{"formula": "amorphous In-Ga-Zn-O (In:Ga:Zn = 1:3:6)", "case": "O atom (bonded to 1 Ga and 3 Zn; 2.86 Å from the defect) at an O vacancy holding one H (charge -1; as H on metal; the missing O was bonded to 1 Ga and 2 Zn; nearest metals Ga at 1.8 Å, Zn at 1.9 Å, Zn at 2.5 Å, Ga at 2.9 Å and Zn at 3.4 Å)", "xc": "r2SCAN", "remark": "not checked against measurements; a learned potential made the glass; it may ionize in a larger cell; metals trap two of the electrons, and in HSE06 such forms are almost never as stable as charge +1; without the cell's charged background, about 0.2 eV higher per unit of positive charge; with the core hole its sign may differ", "initial-state O 1s binding-energy shift (relative to its element's mean in the defect-free film) [eV]": 0.27, "initial-state O 1s binding-energy shift (relative to the same atom without the defect) [eV]": 0.24}
{"formula": "amorphous In-Ga-Zn-O (In:Ga:Zn = 5:1:3)", "case": "O atom (neighbours Zn at 1.91 Å (which has 4 O), Zn at 1.97 Å (4 O), In at 2.20 Å (4 O), In at 2.33 Å (4 O); 2.63 Å from the defect) at an O vacancy with one H 2.5 Å away (charge -1; as H on metal; the missing O was bonded to 3 In and 1 Zn; the metals nearest to the vacant site are In at 1.6 Å, In at 1.8 Å, Zn at 2.7 Å, In at 2.7 Å and In at 3.3 Å)", "xc": "r2SCAN", "remark": "not checked against measurements; a learned potential made the glass; metals trap two of the electrons, and in HSE06 such forms are almost never as stable as charge +1; without the cell's charged background, about 0.2 eV higher per unit of positive charge; with the core hole its sign may differ", "initial-state O 1s binding-energy shift (relative to its element's mean in the defect-free film) [eV]": -0.34, "initial-state O 1s binding-energy shift (relative to the same atom without the defect) [eV]": -0.56}
{"formula": "amorphous In-Ga-Zn-O (In:Ga:Zn = 3:1:1)", "case": "interstitial H (charge -1; with two electrons trapped on metals)", "xc": "r2SCAN", "remark": "not checked against measurements; a learned potential made the glass; without the cell's charged background, about 0.2 eV higher per unit of positive charge; with the core hole its sign may differ; most sites may ionize in a larger cell; some sites aren't minima in HSE06; most sites include a lasting rearrangement of the glass; most sites are probably less stable than at charge +1", "initial-state O 1s binding-energy shift (averaged over the O other than a hydroxyl's within 4 Å of the defect, relative to the same atoms without it, mean over 33 sites) [eV]": -0.05, "initial-state O 1s binding-energy shift (averaged over the O other than a hydroxyl's within 4 Å of the defect, relative to the same atoms without it, lowest of 33 sites) [eV]": -0.21, "initial-state O 1s binding-energy shift (averaged over the O other than a hydroxyl's within 4 Å of the defect, relative to the same atoms without it, highest of 33 sites) [eV]": 0.29}
{"formula": "amorphous In-Ga oxide (In:Ga = 1:2)", "case": "O atom (bonded to 2 In and 1 Ga; 3.88 Å from the defect) at an O vacancy holding one H (charge -1; as H on metal; the missing O was bonded to 3 Ga; nearest metals Ga at 1.6 Å, In at 2.2 Å, Ga at 2.3 Å, Ga at 2.9 Å and Ga at 3.4 Å)", "xc": "r2SCAN", "remark": "not checked against measurements; a learned potential made the glass; metals trap two of the electrons, and in HSE06 such forms are almost never as stable as charge +1; without the cell's charged background, about 0.2 eV higher per unit of positive charge; with the core hole its sign may differ", "initial-state O 1s binding-energy shift (relative to its element's mean in the defect-free film) [eV]": -0.42, "initial-state O 1s binding-energy shift (relative to the same atom without the defect) [eV]": -0.26}
{"formula": "amorphous In-Ga-Zn-O (In:Ga:Zn = 3:2:1)", "case": "O atom (bonded to 3 In and 1 Ga; 2.68 Å from the defect) at an O vacancy holding two H (charge +2; as one H on metal and a hydroxyl; the missing O was bonded to 3 In and 1 Ga; nearest metals In at 2.1 Å, In at 2.2 Å, Ga at 2.4 Å, In at 2.4 Å and Ga at 3.7 Å)", "xc": "r2SCAN", "remark": "not checked against measurements; a learned potential made the glass; without the cell's charged background, about 0.2 eV higher per unit of positive charge; with the core hole its sign may differ", "initial-state O 1s binding-energy shift (relative to its element's mean in the defect-free film) [eV]": 0.55, "initial-state O 1s binding-energy shift (relative to the same atom without the defect) [eV]": 0.18}
{"formula": "In-Ga-O in the amorphous phase (In:Ga at. ratio 1:1)", "case": "O atom (neighbours Ga at 1.96 Å (which has 5 O), In at 2.11 Å (6 O), In at 2.19 Å (6 O), In at 2.27 Å (5 O); 2.09 Å from the defect) at an O vacancy (charge 0; the missing O was bonded to 2 In and 2 Ga; nearest metals Ga at 1.3 Å, In at 1.9 Å, In at 2.2 Å, Ga at 2.6 Å and Ga at 3.6 Å)", "xc": "r2SCAN", "remark": "not checked against measurements; a learned potential made the glass; with the core hole its sign may differ", "initial-state O 1s binding-energy shift (relative to its element's mean in the defect-free film) [eV]": 0.11, "initial-state O 1s binding-energy shift (relative to the same atom without the defect) [eV]": 0.65}
{"formula": "In-Zn-O in the amorphous phase (In:Zn at. ratio 1:1)", "case": "O atom (bonded to 1 In and 3 Zn; 2.94 Å from the defect) at an O vacancy holding one H (charge -1; as H on metal; the missing O was bonded to 3 In; nearest metals In at 2.1 Å, In at 2.2 Å, In at 2.3 Å, Zn at 3.1 Å and Zn at 3.2 Å)", "xc": "r2SCAN", "remark": "not checked against measurements; a learned potential made the glass; it may ionize in a larger cell; metals trap two of the electrons, and in HSE06 such forms are almost never as stable as charge +1; without the cell's charged background, about 0.2 eV higher per unit of positive charge; with the core hole its sign may differ", "initial-state O 1s binding-energy shift (relative to its element's mean in the defect-free film) [eV]": 0.50, "initial-state O 1s binding-energy shift (relative to the same atom without the defect) [eV]": -0.01}
{"formula": "Ga-Zn-O in the amorphous phase (Ga:Zn at. ratio 1:2)", "case": "O atom (bonded to 1 Ga and 3 Zn; 2.97 Å from the defect) at an O vacancy (charge +2; the missing O was bonded to 1 Ga and 2 Zn; nearest metals Zn at 1.8 Å, Ga at 1.9 Å, Zn at 2.2 Å, Ga at 3.1 Å and Zn at 3.4 Å)", "xc": "r2SCAN", "remark": "not checked against measurements; a learned potential made the glass; includes a lasting rearrangement of the glass; without the cell's charged background, about 0.2 eV higher per unit of positive charge; with the core hole its sign may differ", "initial-state O 1s binding-energy shift (relative to its element's mean in the defect-free film) [eV]": 0.29, "initial-state O 1s binding-energy shift (relative to the same atom without the defect) [eV]": -0.10}